CsMgAlF6 (Imma), (211) surface / r2SCAN / surface energy per unit area: 0.74 J/m2
Ti4VNi2Cu (P4/mmm), (110) surface / r2SCAN / surface energy per unit area: 1.97 J/m2
(211) Mn₄ThC₄ surface (I4/m) / r2SCAN / surface energy per unit area: 1.56 J/m2
(021) ZrF₄ surface (Cmcm) / r2SCAN+rVV10 (remark: perhaps lowered by a distortion) / surface energy per unit area: 0.31 J/m2
(101̄2) Ta₇LuO₁₉ surface (P6̄c2) / r2SCAN / surface energy per unit area: 1.25 J/m2
(210) SnInNaO₄ surface (P4₁22) / r2SCAN / surface energy per unit area: 1.24 J/m2
(211) Co₂B surface (I4/mcm) / r2SCAN / surface energy per unit area: 2.61 J/m2
Ba8Mn8O21 (C2), (10-1) surface / r2SCAN / surface energy per unit area: 0.98 J/m2
(011̄5) HfLi₂TeO₆ surface (R3) / r2SCAN+rVV10 (remark: may be polar) / surface energy per unit area: 1.86 J/m2
(310) V₅O₁₂ surface (I4̄) / r2SCAN / surface energy per unit area: 0.43 J/m2
CrTh2N4 (I4/mmm), (114) surface, no spin / PBEsol / surface energy per unit area: 1.45 J/m2
(001) Fe₂CrP₃ surface (P2₁/c) / r2SCAN / surface energy per unit area: 1.74 J/m2
(001) BiAcOS₂ surface (P4/nmm) / r2SCAN+rVV10 / surface energy per unit area: 0.29 J/m2
(011) PtNiNd₂O₆ surface (P2₁/c) / r2SCAN (remark: may be polar) / surface energy per unit area: 1.91 J/m2
(101̄0) Ni₄Co₃B₃ surface (P6₃mc) / PBEsol / surface energy per unit area: 2.70 J/m2
U4Co3Ni (R3m), (01-18) surface / r2SCAN / surface energy per unit area: 1.99 J/m2